compound; space group; system; functional; remark; isotropic ¹³C hyperfine coupling a [MHz]; axial ¹³C hyperfine coupling b (A∥ = a + 2b) [MHz]
3C-SiC; F-43m; C on Si's site next to C on Si's site, 3C polytype, charge +1, spin 1/2, about Cs symmetry, nucleus: C with 1 C at 1.53 Å and 3 Si at 1.96 to 1.97 Å, 3.15 Å from the atom with the most spin, mean of 2 alike; r2SCAN on HSE06 geometries; in a test radical the isotropic part was over 25% off the all-electron value; 8.79; 3.02